amorphous InGaZnO4, In atom (bonded to 5 O; to 6 O without the defect; 3.79 Å from the defect) at an O vacancy with one H 2.3 Å away (charge -1; as H on metal; the missing O was bonded to 3 In and 1 Ga; the metals nearest to the vacant site are In at 1.9 Å, In at 1.9 Å, Ga at 2.1 Å, In at 2.6 Å and Ga at 3.6 Å) by r2SCAN meta-GGA (remark: not checked against measurements; a learned potential made the glass; it may ionize in a larger cell; metals trap two of the electrons, and in HSE06 such forms are almost never as stable as charge +1; without the cell's charged background, about 0.2 eV higher per unit of positive charge; with the core hole its sign may differ) => initial-state In 1s core-level binding energy shift relative to the In average in the defect-free film 0.08 eV, initial-state In 1s core-level shift (CLS) from the same atom's binding energy in the pristine structure 0.16 eV
3C-silicon carbide, point defect Au_Si, 3C polytype, charge -2, spin 1/2, about Cs symmetry, nucleus: C with 4 Si at 1.87 to 1.91 Å, 2.92 Å from the atom with the most spin, mean of 2 alike by HSE06 hybrid DFT => A_iso(¹³C) 15.9 MHz, b(¹³C) (where A∥ = a + 2b) 2.91 MHz, Voronoi spin population of the atom 0.027 electrons, s-projected spin magnetization within the atom's PAW sphere 0.003 electrons, net p-electron spin within the atom's projector augmented-wave sphere 0.015 electrons